First-principles data

Zr2CoSi2 (C2/m), +0.8% uniaxial strain along [010] by r2SCAN -> density of states within about 0.2 eV of the Fermi level 0.668 states/eV per atom, energy relative to the unstrained cell 0.582 meV/atom, uniaxial stress, positive in tension 1.538 GPa